compound	symmetry	case	functional	result
GaIn2N2Sb	#156	-	PBEsol	mean density of states in a window of roughly ±0.2 eV centred on EF 0.210 states/eV per atom
HfTlAlBi2	P-4m2	-1.6% biaxial strain in the (100) plane	PBEsol	mean density of states in a window of roughly ±0.2 eV centred on EF 0.678 states/eV per atom; total energy per atom referenced to zero strain 3.187 meV per atom; average of the two in-plane principal stresses (tension taken as positive) -1.066 GPa